compound	symmetry	method	remark	formation enthalpy [eV/atom]	experiment
NaGaCl4 (sodium tetrachlorogallate)	P212121	r2SCAN	doubtful: it includes the strain energy of another functional's geometry	-1.62	-
BiSeI	Pnma	PET-MAD-S 1.6 (machine-learned potential)	-	-0.57	formation enthalpy = -27.2 kcal/mol (vapour pressure measurement)